formula; space group; case; functional; remark; result
cobalt aluminum boride Co3Al2B2; Cmmm; (100) face, 4.4 Å film; PBEsol; -; "mean nearest-neighbour (NN) spacing 2.090 angstrom; smallest interatomic separation 1.785 angstrom"
calcium magnesium germanide CaMgGe; P4/nmm; (001) face, 14.6 Å film; HSE06; -; "mean nearest-neighbour (NN) spacing 2.912 angstrom; film thickness (nucleus to nucleus) 12.26 angstrom; smallest interatomic separation 2.787 angstrom"
intermetallic Nb4Mn5Al; P4/mmm; (110) face, 4.3 Å film; PBEsol; -; "mean nearest-neighbour (NN) spacing 2.470 angstrom; film thickness (nucleus to nucleus) 2.977 angstrom; smallest interatomic separation 2.439 angstrom"
zirconium zinc antimonide Zr4ZnSb; P4/mcc; (101) face, 8.6 Å film; r2SCAN; -; "mean nearest-neighbour (NN) spacing 2.833 angstrom; film thickness (nucleus to nucleus) 7.380 angstrom; smallest interatomic separation 2.656 angstrom"
silver tin telluride Ag2SnTe3; Cmc21; (100) face, 20.2 Å film; HSE06; -; "mean nearest-neighbour (NN) spacing 2.753 angstrom; film thickness (nucleus to nucleus) 18.45 angstrom; smallest interatomic separation 2.713 angstrom"
intermetallic TiMnIrSn; F-43m; (110) face, 8.7 Å film; r2SCAN; doubtful; "mean nearest-neighbour (NN) spacing 2.629 angstrom; film thickness (nucleus to nucleus) 8.484 angstrom; smallest interatomic separation 2.488 angstrom"
Sc2Pd2Sn; R-3m; (0001) surface, 4.9 Å film; r2SCAN; -; "mean nearest-neighbour (NN) spacing 2.732 angstrom; film thickness (nucleus to nucleus) 3.331 angstrom; smallest interatomic separation 2.700 angstrom"
CsCl-type SmRh; -; (110) face, 7.2 Å film; PBEsol; -; "mean nearest-neighbour (NN) spacing 2.858 angstrom; film thickness (nucleus to nucleus) 5.045 angstrom; smallest interatomic separation 2.741 angstrom"